First-principles data

Calculations on interstitial Co in GeSi3 (P-4m2) (an ordered alloy) with HSE06 (remark: this charge state isn't settled) yield a shortest Co–Si bond length, q = +1 of 2.43 Å.